Calculated properties

## beta-Si3N4, at 1.5 GPa
optB88-vdW results
remark: doubtful: it includes the strain energy of another functional's geometry
enthalpy relative to the P31c phase: -4.440 meV per atom